First-principles data

According to r²SCAN+rVV10, BiAlSe3 (space group Ama2) has an electron occupation of the 6s subshell per bismuth atom of 2.0, a Bi 6s-band center vs. VBM (occupied states) of -9.99 eV, an electron occupation of the 6p subshell per bismuth atom of 2.3, an electron occupation of the 3p subshell per aluminum atom of 1.7, an electron occupation of the 4p subshell per selenium atom of 4.6 and a Se 4p-band center vs. VBM (occupied states) of -2.22 eV.
According to r2SCAN meta-GGA, Pu3Ga (space group Pm-3m) has an electron occupation of the 4p subshell per gallium atom of 1.8 and an occupied Ga 4p band centre relative to EF of -1.33 eV.